## Sn$_{2}$MgCdO$_{6}$ (R3)
PBE+D3 results
calculated bandgap energy: 1.66 eV

## Sn$_{2}$PbBaO$_{6}$ (Pmm2), pressure: 8 GPa
PBE+D3(BJ) results
calculated E$_{g}$^dir: 1.688 eV